Computed values

DFT (LDA) predicts that wurtzite BeO with Zn on 41.7% of the cation sites (stress-free, one quasi-random Be28Zn20O48 cell, lowest unconstrained path found for polarization reversal in 48 formula units) (remark: not checked against measurements) has a ΔE_sw (switching barrier) of 54.2 meV per formula unit.